Simulation summary

According to r2SCAN+rVV10, Pnnm Pd2B(101) on Pnnm CuSe2(010) has a work of separation W_sep of 1.34 J/m2, a d_min (film–substrate) of 2.09 angstrom and a work function difference (Pd2B minus CuSe2) of -0.07 eV.